Calculated properties

compound	space group	system	method	length of the most stretched Co–Fe bond at 0% tensile strain [Å]	length of the most stretched Co–Fe bond at 1% tensile strain [Å]	length of the most stretched Co–Fe bond at 2.5% tensile strain [Å]	length of the most stretched Co–Fe bond at 5% tensile strain [Å]	length of the most stretched Co–Fe bond at 7.5% tensile strain [Å]	length of the most stretched Co–Fe bond at 10% tensile strain [Å]
CoFe (equiatomic cobalt-iron)	Pm-3m	in tension along [111], other stresses relaxed	DFT-PBEsol	2.426	2.451	2.487	2.548	2.608	2.669